Simulation summary

HSE06 gives Ca on Ga's site with added H near the interface of Al2O3 on GaN(0001) (3.3 Å into the GaN from interface 1, the Ga face, (0001), of GaN against Al2O3) (remark: one site in one model; this method missed its lab check) an isotropic hyperfine coupling constant A_iso of the 14N nucleus with the most spin density, charge state +1 of 30.9 MHz. r2SCAN on HSE06 geometries predicts that a pair made of zinc at the aluminum position and silicon at the aluminum position in α-Al2O3 (charge -1, spin 1/2, about C1 symmetry, nucleus: Si with 3 O at 1.68 to 1.74 Å, part of the defect and with the most spin) (remark: this charge is never the stable one; the isotropic part lacks core polarization) has an isotropic hyperfine constant a(²⁹Si) of -2459 MHz and a ²⁹Si anisotropic hyperfine parameter b (with A∥ = a + 2b) of -47.2 MHz.